DFT results

At the r²SCAN on HSE06 geometries level, the N$_\text{O}$-N$_\text{O}$ associate in InGaZnO$_{4}$ (indium gallium zinc oxide) (P2/m, No. 10) (Ga and Zn ordered in rows, charge +3, spin 1/2, on the O site with 2 Ga and 2 Zn at a mean 1.99 Å and the O site with 1 Ga and 3 In at a mean 2.15 Å, about Cs symmetry, nucleus: In with 5 O at 2.09 to 2.19 Å, 2.96 Å from the atom with the most spin, mean of 2 alike) shows a quadrupolar coupling constant C$_{Q}$ of ¹¹⁵In of 241 MHz and a spin-up minus spin-down electron count in the atom's Voronoi cell of 0.006 electrons. According to r²SCAN on HSE06 geometries, the V$_\text{In}$-V$_\text{O}$ associate in bixbyite indium sesquioxide (charge 0, spin 1/2, on the In site with 6 O at a mean 2.19 Å, about C1 symmetry, nucleus: In with 6 O at 2.05 to 2.28 Å, 2.28 Å from the atom with the most spin) (remark: this charge is never the stable one; the sign means little, as η is near 1) has a quadrupolar coupling constant C$_{Q}$ of ¹¹⁵In of 186 MHz.